First-principles data

Q: What does TASK on r2SCAN geometries give for F-43m InP containing 6.1×10²⁰ cm⁻³ of S_P defects (3.12% of P sites) (neutral dopants in a periodic supercell, lattice constants fixed at the undoped r2SCAN+rVV10 values, without SOC) (remark: not checked against measurements)?
A: The theoretical band gap of the undoped host is 1.814 eV.

Q: What does LAK on r2SCAN geometries give for 4H-SiC (P63mc) with As on 1.56% of the C sites (7.6×10²⁰ cm⁻³) (periodic array of neutral dopants, site beside 4 Si (hexagonal), at the undoped r2SCAN lattice, site symmetry 3m, no spin-orbit coupling) (remark: not checked against measurements)?
A: The theoretical band gap of the undoped host is 3.008 eV.